CF2C(O)CC(CF3)O adsorbed on Ir(211) by rev-vdW-DF2 => Bader charge on the adsorbate (net) -0.82 e, work function shift on adsorption at 1 adsorbate per 1.82 nm² 0.48 eV, maximum harmonic vibrational wavenumber of the adsorbate 1641 1/cm
gaseous TaHCl2⁻, quartet, anion of: dichlorohydridotantalum by r2SCAN-D4//ωB97X-D3(BJ) (remark: a ground state's spin is unsure) => doublet-state electronic energy with respect to the quartet state 0.15 eV
initially bare m-HfO2(-111) after substitution of 1.5 O/nm² by 2 Br per O removed, 1.31 nm² cell by r2SCAN+rVV10 (remark: from a provisional projection) => back-bond strength as mean ICOHP before modification, Hf–O bonds that stay intact at surface Hf bonding to 1 added Br -4.36 eV, mean ICOHP of remaining hafnium–oxygen back bonds after the modification at surface Hf attached to 1 added Br -4.42 eV
Al(C2H5)Cl2(a) → AlCl2(a) + C2H5(a) at the Al-terminated Al3Ti(110) surface by r2SCAN+rVV10//rev-vdW-DF2 (remark: this method puts whole depositions too far uphill) => reaction energy E_rxn, non-interacting separate adsorbates 0.39 eV
a Ge vacancy near the interface of SiO2 on Si0.75Ge0.25(001) strained to Si, 7.7 Å into the Si0.75Ge0.25 from interface 1, at a site bonded to 1 Ge + 3 Si by DFT (r2SCAN) (remark: one site in one model; not converged with the cell's size; the same calculation in HSE06 missed its lab check) => thermodynamic charge transition level ε(0/-1) referenced to the Si0.75Ge0.25 valence band maximum 0.19 eV, thermodynamic charge transition level ε(-1/-2) referenced to the Si0.75Ge0.25 valence band maximum 0.45 eV
magnesium-doped HfO2 in the polar Pca2_1 phase, Mg on 9.38% of cation sites with compensating V_O on 4.69% of O sites, stress-free, one quasi-random Hf29Mg3O61 cell, single domain, axis 1 the long one and 3 along the polarization as counted from fluorite by DFT (PBEsol) (remark: not checked against measurements; uncertain, as one strain is very soft; functionals disagree widely) => piezoelectric strain coefficient d33 -2.2 pm/V
glassy In2O3, In atom (bonded to 5 O; 3.68 Å from the defect) at interstitial H (charge +1; as a hydroxyl; nearest metals In at 2.5 Å, In at 2.6 Å, In at 2.7 Å, In at 2.8 Å and In at 3.0 Å) by HSE06 on r2SCAN geometries (remark: such values missed their lab check, which had only other elements; a learned potential made the glass) => ¹¹⁵In nuclear quadrupole coupling constant (C_Q) 177 MHz
amorphous SiO2 surface bearing 4.1 OH groups per nm², reaction C2H5O* + H2 → EtOH + H* at a full inhibitor layer of ethanol (bound by EtOH + OH* → C2H5O* + H2O; 3.4 per nm²), 1.45 nm² cell, gas at 10 Pa by transition-state theory on rev-vdW-DF2//r2SCAN+rVV10 (remark: r2SCAN+rVV10 missed its lab check on layers' densities and losses; one patch of a glass that a learned potential made; the saddle covers only part of the step; the slab has a lower form) => activation energy of the reaction from the adsorbed state, from the local Arrhenius slope at 250 °C 2.20 eV, log10 of the rate constant from the adsorbed state in s⁻¹ at 250 °C -11.1, common logarithm of the rate coefficient for the reverse process (per second) at 250 °C 0.6, log10 of the reaction probability per surface collision at 250 °C -23.1
amorphous mixed oxide of indium, gallium and zinc in the atomic proportions 2:2:1, O atom (bonded to 3 In and 1 Ga at 2.06 to 2.31 Å), defect-free, quenched sample 5 by DFT (r2SCAN) (remark: such values missed their lab check; a learned potential made the glass) => ¹⁷O C_Q 1.60 MHz, EFG asymmetry parameter η 0.59
short-circuited thin-film capacitor of (001)-oriented P4mm BaTiO3 contacted by the RuO2 planes of two SrRuO3(001) electrodes, 17 cation planes thick, ending in BaO, at -1% biaxial strain, cubic perovskite SrRuO3 strained to fit the film, abrupt single-domain model by PBEsol with a finer k-mesh on r2SCAN+rVV10 geometries (remark: the same calculation in HSE06 missed its lab check; sensitive to spin; a band edge is near the Fermi level in r2SCAN+rVV10, so carriers may spill into the film) => Schottky barrier for electrons Φ_Bn (P away from the contact) 0.88 eV, Schottky barrier for electrons Φ_Bn (P toward the contact) 0.01 eV, hole Schottky barrier height with polarization pointing away from the interface 0.95 eV, Φ_p (P pointing toward the interface) 1.82 eV
perovskite polymorph of NaTaO3, (001) film at +3% biaxial strain, space group Cc, pseudocubic axes a ≤ b, single domain at 0 K and fixed strain by r2SCAN+rVV10 with PBEsol's Born charges and ε∞ (remark: this method missed its lab check; the cell is polar, so this may be a frozen ferroelectric's response; the soft mode is very sensitive to the pseudopotentials) => smallest principal static dielectric constant ε_s,min 45.7, intermediate principal static relative permittivity 50.0, static dielectric constant κ along the highest-permittivity principal axis 88.2
bare Pt(111), C atom (in C9H9O3Ru; bonded to 3 C and Ru; one of 2 alike) of the adsorbed product of the step Ru(dmbd)(CO)3 → C9H9O3Ru* + H* (Ru(dmbd)(CO)3 dissociates at a C-H bond of one of the diene's methyls; dmbd = 2,3-dimethylbutadiene), coverage 0.94 per nm² by r2SCAN+rVV10 (remark: the program warned about the relaxation's electronic state; the product may have lower forms) => shortest C–C bond length 1.43 Å, largest bond length d(C–C) 1.49 Å, d_C-Ru 2.34 Å, vertical offset Δz from the highest non-H atom of the pre-adsorption surface 3.4 Å
aqueous-phase peracetic acid oxidation of the Ge-Si bond in a Ge(GeH3)2(OH)-SiH3 cluster representing SiGe, 3 further explicit waters, etchant at 1 mol/L, multistep oxidation by LC-ωPBE-D3(BJ)/SMD//B3LYP-D4 (remark: this method missed its lab check; the vibrations don't confirm a saddle) => activation free energy from the separated reactants to the first transition state (Si–O bond formation) at 25 °C 74.9 kJ mol⁻¹
F-terminated α-Al2O3(0001) (15.3 F/nm²), reaction Al(NMe2)* + F* + Ga(NMe2)3(g) → Al(NMe2)2* + GaF(NMe2)2(g) at a top Al atom (originally bonded to 3 O and 3 F), 1.37 nm² cell by r2SCAN+rVV10 (remark: not checked against measurements; a state may be metastable) => ΔE_uptake of the ligand 1.96 eV
amorphous silicon oxyfluoride (SiOF) whose F atomic fraction is 7% (represented by Si36F8O68), one Xe atom, at one cell's lowest site, centred 3.3 Å from the nearest atom of the undisturbed glass, closest contact Xe to F 3.36 Å, at rest by r2SCAN+rVV10 (remark: the glass is a bond-switching model) => maximum guest harmonic frequency in the frozen-host approximation 50 1/cm, 2nd highest harmonic frequency from the guest-only partial Hessian 40 1/cm, rigid-host harmonic frequency ω of guest mode 3 (in descending order of frequency) 30 1/cm
single Ru adatom on the W(110) surface alloy with 25 at.% Al in the outermost layer by transition-state theory on RPBE with r2SCAN+rVV10's prefactor (remark: not checked against measurements; the added element's arrangement is assumed) => site-to-site jump frequency per path along the easiest direction at 25 °C 1.5e-07 s⁻¹, site-to-site jump frequency per path along the easiest direction at 100 °C 0.0010 s⁻¹, site-to-site jump frequency per path along the easiest direction at 250 °C 25 s⁻¹, site-to-site jump frequency per path along the easiest direction at 400 °C 6600 s⁻¹